Simulation summary

[DFT (PBEsol)] PbTaTe3 (P63/mmc), at 2 GPa: relative change in volume ΔV/V0 = -3.486 %
[r2SCAN meta-GGA] ZrCo6Ge3Si3 (P-6m2), at 1.5 GPa: relative change in volume ΔV/V0 = -0.739 %
[DFT (PBEsol)] HfZr2GeO8 (P-4m2), at 16 GPa: relative change in volume ΔV/V0 = -7.062 %
[r2SCAN meta-GGA] HfNb2N3 (P4/mmm, no. 123), at 1.5 GPa: relative change in volume ΔV/V0 = -0.488 %
[DFT (PBE)] SnSi4C5 (P3m1), at 1.5 GPa: relative change in volume ΔV/V0 = -0.784 %
[DFT (PBE)] RhNiAl2 (P4/mmm), at 1.5 GPa: relative change in volume ΔV/V0 = -0.836 %
[DFT (PBEsol)] Ga3P2As (P3m1, no. 156), at 8 GPa: relative change in volume ΔV/V0 = -8.004 %
[DFT (PBEsol)] Ru2CoPdSi8 (R3m), at 6 GPa: relative change in volume ΔV/V0 = -3.190 %
[DFT (PBEsol)] Ni7Ge2Si2 (P3m1, no. 156), at 8 GPa: relative change in volume ΔV/V0 = -3.744 %
[DFT (PBEsol)] Co2Si (P63/mmc), at 16 GPa: relative change in volume ΔV/V0 = -5.360 %
[DFT-LDA] ScBiAl2O6 (I-42m, no. 121), at 10 GPa: relative change in volume ΔV/V0 = -4.070 %
[PBE+D3(BJ)] Bi2Sr2MgCu2O8 (I4/mmm), at 6 GPa: relative change in volume ΔV/V0 = -5.510 %
[rev-vdW-DF2] CrTaS4 (P-6m2, no. 187), at 2 GPa: relative change in volume ΔV/V0 = -3.796 %
[DFT (PBEsol)] GaVCGe (P3m1), at 1.5 GPa: relative change in volume ΔV/V0 = -1.677 %
[DFT (PBEsol)] GaB2N2P (P3m1, no. 156), at 16 GPa: relative change in volume ΔV/V0 = -6.511 %
[DFT (PBEsol)] TaCr2 (P63/mmc), at 15 GPa: relative change in volume ΔV/V0 = -5.042 %
[r2SCAN meta-GGA] BaCaW2O8 (I-4, no. 82), at 5 GPa: relative change in volume ΔV/V0 = -5.963 %
[PBE+D3(BJ)] Ga3NSe3 (P-62m, no. 189), at 4.5 GPa: relative change in volume ΔV/V0 = -20.48 %
[DFT (PBE)] CoCuAl2 (P4/mmm, no. 123), at 8 GPa: relative change in volume ΔV/V0 = -4.960 %
[DFT (PBEsol)] In4GaAs5 (R3m, no. 160), at 4 GPa: relative change in volume ΔV/V0 = -5.882 %
[DFT (PBEsol)] PdCoNi6 (R-3m), at 5 GPa: relative change in volume ΔV/V0 = -2.173 %
[DFT (PBEsol)] GeSb2Se2Te2 (R-3m, no. 166), at 1 GPa: relative change in volume ΔV/V0 = -1.700 %
[DFT (PBE)] TaNbC2 (P-6m2, no. 187), at 5 GPa: relative change in volume ΔV/V0 = -1.948 %
[PBE+D3(BJ)] WS3 (P4/nmm, no. 129), at 1.5 GPa: relative change in volume ΔV/V0 = -5.363 %